Simulation summary

PBE+D3(BJ) gives hexagonal TaSnS4 (P-6m2) a formation energy per atom of -0.66 eV/atom. MACE-MPA-0 (machine-learned potential) gives tetragonal ScNbSn4 (I422) (-0.75% (110) biaxial strain) a strain energy of 0.903 meV atom⁻¹ and an average in-plane stress (tensile positive) of -0.824 GPa. DFT-r2SCAN gives tetragonal Co2Ni3Si10 (I4/mmm) (-2.25% biaxial (001) strain at constant perpendicular cell length) a DOS near EF (about ±0.4 eV) of 0.139 states/eV per atom. PET-OMAD-S (machine-learned potential) gives monoclinic Ge3Si3N8 (Pm) (+0.8% (001) biaxial strain) an atomic volume of 11.5 A^3/atom. DFT (LDA) gives trigonal Sc2GaN3 (P-3m1) (uniaxially strained by -2.4% along [11-20]) a strain energy of 6.979 meV atom⁻¹ and a longitudinal stress in uniaxial tension (+) or compression (−) of -9.264 GPa. GFN1-xTB (tight binding) predicts that Bi3Te2Se (P3m1) (-4.5% uniaxial strain along [1-100], other dimensions held) has a strain energy of 24.82 meV atom⁻¹ and a longitudinal stress in uniaxial tension (+) or compression (−) of -6.411 GPa. PET-OMat-S (machine-learned potential) gives orthorhombic SnSi3C4 (Amm2) a min. optical phonon freq. at Γ (imag. as negative) of 154.6 cm^-1. DFT (LDA) gives trigonal KNaBr2 (P-3m1) (constrained to the KAgBr2 lattice) a harmonic mean of the directional hole effective masses of 1.023 mₑ. DFT-PBEsol predicts that tetragonal PbZnTe2 (P-4m2) has an atomic volume of 36.0 A^3/atom. GFN1-xTB (tight binding) gives In3Al2P5 (Imm2) a ΘD (elastic) of 321.6 K. DFT-PBEsol gives ThCr2Si2-type SrPd2Sb2 a DOS near EF (about ±0.2 eV) of 0.373 states/eV per atom. DFT-PBE predicts that tetragonal Ta2NbRu3 (P4/mmm) (-1% (001) biaxial strain) has a strain perpendicular to the (001) plane of 1.032 %.